O dangling bond (backed by two Hf) near the interface of amorphous HfO2 on monolayer WS2, in the amorphous HfO2, 1.2 Å away from interface 2 / TASK (remark: one site in one model; a metastable level in HSE06; the defect moves or rebonds away from this site; the same calculation in HSE06 missed its lab check) / (+1/0) charge transition level above the VBM of monolayer WS2 0.14 eV